tetragonal (P42/nmc) HfO2 with Y on 12.5% of the cation sites, Ti on 6.25% of the cation sites and compensating vacancies on 3.12% of the O sites, stress-free, one quasi-random Hf26Y4Ti2O62 cell by HSE06 on r²SCAN+rVV10 geometries (remark: the same calculation in r2SCAN+rVV10 missed its lab check; the polar phase is strongly distorted; the tetragonal cell is distorted, and is tetragonal only on average) → total energy difference with respect to the polar Pca2_1 polymorph -17.9 meV per formula unit
a-InGaZnO4 at a low density of 5.53 g/cm³, hydroxyl's O at interstitial H (charge +1) by r²SCAN with a full core hole (remark: such values missed their lab check; a learned potential made the glass; some sites aren't minima in HSE06; some sites include a lasting rearrangement of the glass) → shift in the centre of gravity of the O K-edge absorption with respect to the same atom in the absence of the defect, mean across 37 sites 0.87 eV, shift in the centre of gravity of the O K-edge absorption with respect to the same atom in the absence of the defect, minimum across 37 sites 0.48 eV, O K-edge XAS center-of-mass shift relative to the same atom with no defect (top of the range over 37 sites) 1.31 eV, standard deviation (1σ) of the O K-edge absorption centroid shift over 37 sites 0.20 eV, O K-edge XAS center-of-mass shift vs. the same atom with no defect (avg. of the 7 sites with 1 O–Ga and 2 O–Zn bonds) 0.71 eV, mean O K-edge center-of-mass shift with respect to the defect-free structure at the same site, 6 sites bonded to 2 In 0.94 eV
tetragonal GeO2, vanadium-for-germanium substitution, charge -1, spin 1, about D2h symmetry, nucleus: O with 2 Ge at 1.84 Å and 1 V at 1.97 Å, 1.97 Å from the atom with the most spin, mean of 2 alike by hybrid DFT (HSE06) → p-projected spin magnetization within the atom's PAW sphere -0.013 electrons
CH3OH(ads) → CH2OH(ads) + H(ads) on Ru(0001) with 1.3 nm⁻² of preadsorbed 2,3-dimethylbutadiene, 1.59 nm² cell, dmbd: 2,3-dimethylbutadiene by optB88-vdW//rev-vdW-DF2 (remark: the same calculation in rev-vdW-DF2 missed its lab check on clean surfaces' barriers; any barrier to entering the layer is left out) → transition-state level on the energy profile, with the gas-phase reactant as zero 0.12 eV
Al vacancy near the SiO2/polar-Al0.25Ga0.75N interfaces, IF 1, metal-face (0001) Al0.25Ga0.75N against SiO2, depth 5.9 Å in Al0.25Ga0.75N, NN: 4 N by HISS (remark: one site in one model; shallow levels aren't counted; the defect moves or rebonds away from this site; includes a wider rearrangement of the stack; a broken-symmetry spin state) → q(E_F = E_VBM), Al0.25Ga0.75N 4 e, stable charge state at the CBM of Al0.25Ga0.75N -3 e
addition reaction RuO4 + GeH4 → RuO2(GeH3O)(OH) in the gas phase by PW6B95-D3(BJ)//ωB97X-D3(BJ) (remark: not checked against measurements) → enthalpy of the singlet transition state relative to the separated reactants at 298 K 19.0 kJ/mol
BN in F-43m, carbon-hydrogen pair (C_N–H_i), charge -1, spin 1/2, about Cs symmetry, nucleus: B with 1 H at 1.39 Å, 2 N at 1.51 Å and 1 C at 1.52 Å, with the most spin by r²SCAN on HSE06 geometries (remark: this charge is never the stable one) → boron-11 quadrupole coupling constant (QCC) -1.19 MHz, site spin magnetisation (Voronoi-cell integration) 0.349 electrons
t-phase Hf0.25Zr0.75O2 (space group P42/nmc) with 3.12 cation% Si, no applied stress, one SQS realization with cell contents Zr24Hf7SiO64 by r²SCAN+rVV10 → mean BEC of Si 3.80 e, mean BEC of Zr 5.41 e, mean BEC of Hf 5.35 e, mean BEC of O -2.67 e
α-cristobalite SiO2(101) with 4.9 single silanols per nm², reaction O-Ta(NMe2)4* + N2H4 → O-Ta(NMe2)3(NHNH2)* + HNMe2 (co-reactant's ligand exchange; following O-H* + Ta(NMe2)5 → O-Ta(NMe2)4* + HNMe2; the grafted Ta is bonded to one O of the surface), 1.63 nm² cell by r²SCAN+rVV10 (remark: the saddle covers only a later part of the step) → change in the supercell dipole moment along the outward surface normal from the pre-reaction surface to the TS 0.57 e Å
3C-SiC in F-43m, silicon self-interstitial (Si_i), μ_tot(q = +4) = 0 μB, μ_tot(q = +3) = 1 μB by DD-r²SCAN → charge-state transition level (4+/3+) referenced to the VBM 1.65 eV, charge-state transition level (4+/3+) under the CBM 0.95 eV
HfZrO4 (hafnium zirconium oxide) in Pc, magnesium-hydrogen pair (Mg_Hf–H_i), μ_tot(q = +2) = 1 μB, μ_tot(q = +1) = 0 μB, q = +1 in a metastable atomic configuration by DFT (r2SCAN) (remark: one charge would lose its carrier to a band; the host itself traps this carrier about as well; this method missed its lab check) → charge-state transition level (2+/1+) referenced to the VBM -0.12 eV, charge-state transition level (2+/1+) under the CBM 4.58 eV
barium-doped Hf0.5Zr0.5O2 in the polar Pca2_1 phase, Ba on 3.12% of cation sites with compensating V_O on 1.56% of O sites, (001) epitaxial film, biaxial strain of +1%, alloy modelled by one Zr16Hf15BaO63 SQS, spatially uniform switching where the spacer layers turn polar and the polar layers turn into spacers by DFT (PBEsol) (remark: the same calculation in r2SCAN+rVV10 missed its lab check; real films switch at far lower fields) → homogeneous-switching coercive field from the path's steepest slope, forward 17.0 MV/cm, E_c,int from the path's maximum slope, backward direction 9.7 MV/cm